Simulation summary

the Sc3Ru2Au (101) surface [P4/mmm] (film 12.3 angstroms in thickness) was studied in r²SCAN, where its surface energy σ equals 2.11 J m⁻².

Within r²SCAN, a neutral Au-on-Pd antisite in Pd2AuSn4 [R-3m] (28-atom cell, from the pure elements) is found to have a defect formation energy of 0.88 eV.

Within r2SCAN+rVV10, Au substituting for Cu in Ti2CuH2 [I4/mmm] (1 in 5) is found to have an electronic DOS in a window of about ±0.4 eV centered on the Fermi energy of 0.716 states/eV per atom.

the Ag2TeI4 (100) surface [I4/m] (film 12.0 angstroms in thickness) was studied in N12-SX, where its computed electronic band gap equals 1.85 eV.

Within HSE06, In_Hg in CuHgF5 [P-1] (on 1 of 4 sublattice sites) is found to have a net spin magnetization integrated over the cell of 1 μB and a largest local spin magnetic moment μ_spin of 1.212 μB.

the ZrNbN (100) surface [P4/nmm] (film 4.9 angstroms in thickness) was studied in HSE06, where its WF equals 3.11 eV.

Within PBEsol, a (10-10) thin film of VMoSi (approximately 12 Å thick, indexed in the unit cell of the ordered structure) is found to have a WF of 4.66 eV.

Within r²SCAN, a (11-20)-oriented surface of cesium tribromide (CsBr3) [R-3m] (film 12.8 angstroms in thickness) is found to have an ionisation energy of 6.51 eV.